N$_4$Si$_2$Sn(010) (P2$_1$/m), 6.1-Å-thick slab
functional: PET-OMAD-S (machine-learned potential)
surface energy: 2.0 J/m²

GaBP2 (P3m1)
functional: HSE06@PBE
theoretical band gap: 1.0 eV

Sb$_2$Se$_2$Te (R3m), 2D form, 3 layers thick
functional: r2SCAN+D3(BJ)
remark: doubtful
ionization potential: 5.5 eV

O$_4$PV(100) (I$\bar{4}$), 5.2-Å-thick slab
functional: GGA-PBE
electron affinity: 4.9 eV

CoCuSi$_2$(010) (Pmc2$_1$), 5.7-Å-thick slab
functional: GGA-PBEsol
mean distance to the nearest neighbour: 2.310 Å
distance between the film's outermost nuclei: 4.440 Å
shortest distance between two atoms: 2.296 Å

AlGaN$_2$(110) (P4/mmm), 14.5-Å-thick slab
functional: DFT-LDA
remark: doubtful: it includes the strain energy of another functional's geometry
surface energy: 1.5 J/m²

GeSi$_3$(100) (Pmn2$_1$), H-terminated 3.9 Å slab
functional: GGA-PBEsol
electron affinity: 3.0 eV

delta-hafnium(III) nitride(001), 4.5-Å-thick slab
functional: r2SCAN meta-GGA
remark: doubtful: it includes the strain energy of another functional's geometry
surface energy: 1.7 J/m²

AgCs$_5$Se$_3$ (P31m), neutral $\mathrm{V_{Cs}}$ center (3-fold site), 27 atoms per supercell, pure elements as reference
functional: DFT-LDA
remark: doubtful: it includes the strain energy of another functional's geometry
defect formation energy: 2.0 eV

rammelsbergite (NiAs2) (Pnnm), Cu substituting for Ni, 1 in 8
functional: r2SCAN meta-GGA
density of states within about 0.4 eV of the Fermi level: 0.363 states/eV per atom

WMoTe4 (Pmma), sheet, 2 layers
functional: WC
electron affinity: 3.8 eV

B$_4$GaN$_5$ (R3m)
functional: r2SCAN meta-GGA
theoretical widest gap near the Fermi level: 2.774 eV
theoretical gap between filled and empty levels: 2.774 eV